Formula  Symmetry  Method  Remark  Result
BiLaNa  I4/mmm  MACE-MPA-0 (machine-learned potential)  without LO-TO splitting  highest optical phonon frequency at Γ 127 cm⁻¹
PbBi2ZnO6  R3  MACE-MPA-0 (machine-learned potential)  -  lowest zone-center optical phonon frequency (negative if imaginary) 76.96 cm⁻¹